DFT (PBEsol) predicts that NbWCN (Pmm2) (-1.5% biaxial strain in the (010) plane) has a lattice parameter a of 2.796 Å, a b-axis length of 2.946 Å, a c of 5.000 Å, a density of 12.20 g cm⁻³, a mean nearest-neighbor separation of 2.161 Å and a shortest N–X distance (X in the first shell) of 2.185 Å.
rev-vdW-DF2 predicts that InGa7N8 (Cmm2) has an enthalpy of formation of -0.3 eV per atom.